DFT results

At the r²SCAN level, interstitial Pt in a-SiCN:H with 39 at.% H (charge -1 e, most stable site in each amorphous cell, cell-averaged) (remark: this method missed its lab check; the glass is a bond-switching model) shows a shortest interatomic distance from Pt of 2.00 Å.